DFT results

DFT (r2SCAN) run on CuNi3O5 (space group Cm) finished: bulk modulus K = 83 GPa
DFT (r2SCAN) run on Zr2Re7N14 (space group Amm2) finished: bulk modulus K = 236 GPa
DFT (r2SCAN) run on hexagonal ZrP (space group P63/mmc) finished: bulk modulus K = 142 GPa
DFT (r2SCAN) run on Ti5Sn2B8 (space group P-6m2) finished: bulk modulus K = 182 GPa
DFT (PBEsol) run on NaSr6O6F (space group P1) finished: bulk modulus K = 79 GPa
r2SCAN+rVV10 run on KAc3Te4 (space group P63/mmc) finished: bulk modulus K = 37 GPa
DFT (r2SCAN) run on Ni2BeGe (space group Fm-3m) finished: bulk modulus K = 195 GPa
DFT (r2SCAN) run on BaLaPd4GeSi3 (space group P4/mmm) finished: bulk modulus K = 72 GPa
DFT (r2SCAN) run on CaMgGe (space group Pnma) finished: bulk modulus K = 51 GPa
DFT (r2SCAN) run on ordered In0.5Al0.5F2 (space group C2/c) finished: bulk modulus K = 46 GPa
DFT (r2SCAN) run on Al3S4Cl (space group C2) finished: bulk modulus K = 18 GPa
DFT (r2SCAN) run on Co4Pt20BP3 (space group P4/mmm) finished: bulk modulus K = 240 GPa
r2SCAN+rVV10 run on Th3N3BrF2 (space group R-3m) finished: bulk modulus K = 73 GPa
DFT (PBEsol) run on Rh5AgSn2 (space group I41/amd) finished: bulk modulus K = 207 GPa
DFT (r2SCAN) run on Ni3Ru2Al6 (space group Immm) finished: bulk modulus K = 169 GPa
r2SCAN+rVV10 run on Zn3BeTe4 (space group R3m) finished: bulk modulus K = 54 GPa
DFT (r2SCAN) run on Co3Ni (space group P4/nmm) finished: bulk modulus K = 215 GPa
DFT (r2SCAN) run on NaPdSn (space group Pnma) finished: bulk modulus K = 60 GPa
DFT (r2SCAN) run on CsPd6S2 (space group P-3) finished: bulk modulus K = 49 GPa
r2SCAN+rVV10 run on Cs6SnO (space group R3m) finished: bulk modulus K = 5 GPa
DFT (r2SCAN) run on Ti4P3 (space group I-43d) finished: bulk modulus K = 158 GPa
DFT (r2SCAN) run on silver arsenide (space group Pmmn) finished: bulk modulus K = 93 GPa
r2SCAN+rVV10 run on GeSbTe2I (space group R-3m) finished: bulk modulus K = 27 GPa
DFT (r2SCAN) run on LiAuAl2 (space group Fm-3m) finished: bulk modulus K = 96 GPa
r2SCAN+rVV10 run on CsRh4Ge3 (space group P4/mmm) finished: bulk modulus K = 60 GPa
DFT (PBEsol) run on Rb6BaBi4Hf4O18 (space group P2/m) finished: bulk modulus K = 45 GPa
DFT (r2SCAN) run on Sc2Be15Si2 (space group R-3m) finished: bulk modulus K = 118 GPa
r2SCAN+rVV10 run on La2ThHfO7 (space group Cmcm) finished: bulk modulus K = 172 GPa
DFT (r2SCAN) run on calcium chromate(V) (space group R-3c) finished: bulk modulus K = 92 GPa
DFT (r2SCAN) run on ScHfRe3Al (space group P63mc) finished: bulk modulus K = 213 GPa
DFT (r2SCAN) run on Hf2CuB3 (space group P-3m1) finished: bulk modulus K = 195 GPa
DFT (PBEsol) run on Fe3Co3As (space group R-3m) finished: bulk modulus K = 120 GPa